Computed values

Task: estimate the r²SCAN result for a (0001) slab of Pd3Au3Ag (P63/m) (11.7 Å thin film).
Answer: mean distance to the closest neighbouring atom 2.795 Å, distance between the top and bottom atomic planes of the slab 9.460 Å and minimum nearest-neighbour distance 2.775 Å

Q: What does r2SCAN+rVV10 give for the (110) surface of Sc3Te2Se2 (C2/m) (11.1 Å film)?
A: The work function φ is 4.2 eV.